First-principles data

r2SCAN on r2SCAN+rVV10 geometries gives a C atom (in C6O6W; bonded to O and W; C-O 1.15 Å, C-W 2.05 Å; one of 4 alike) of reacted W(CO)6 (turned into C6H2NO6W (with NH2 from the slab, on Hf)) on aminated m-HfO2(001) with 3.8 bridging NH2/nm² and 3.8 bridging OH/nm² (adsorbed at a surface density of 0.95 × 10¹⁴ per cm²) (remark: the surface is metastable, as it has a lower form; other products may be lower) a Q_Bader of C (ground state) of 0.85 e, a Bader charge of C with the core hole (hole charge included) of 0.30 e, a Bader electrons gained by the adsorbate upon core-hole creation (overestimates the charge transfer) of 0.16 and a full span of initial-state C 1s XPS shifts within the set of like atoms (highest − lowest) of 0.11 eV.

r²SCAN predicts that the cadmium–beryllium complex (Cd_Ga–Be_i) in GaN (charge +1, C1 but nearly Cs symmetry, local vibrational mode: the highest of 7, mainly a stretch of N-Be) has an isotopic shift in harmonic frequency on replacing ¹⁴N with ¹⁵N at a site 1.60 Å from the defect's Be of -7.6 cm^-1.

LAK + Landauer transport predicts that NiAl (CsCl-type) Σ9[1-10](221) STGB with W on Ni sites (solute coverage of 1.35 nm⁻²) (remark: the same calculation in r2SCAN missed its lab check on pure metals' clean boundaries; a lower structure may exist; may not be converged) has an additional specific resistance due to the solute of 0.1 fΩ m², a RA of 1.28 fΩ m², an electron reflection coefficient R (mean) of 57.6 % and a Landauer conductance per unit cross-sectional area of 0.4491 ×10¹⁵ S/m².

rev-vdW-DF2 gives Co(iPr-dad)2 adsorbed on Co/Si-terminated CoSi(100) precovered with 1.9 N(CH3)2 per nm² (1.56 nm² cell, iPr-dad: 1,4-diisopropyl-1,4-diazabutadiene) (remark: this method missed its lab check on clean surfaces) an adsorption energy (negative values indicate binding) of -1.35 eV and an adsorption energy relative to that on the clean surface (positive = destabilized) of 0.82 eV.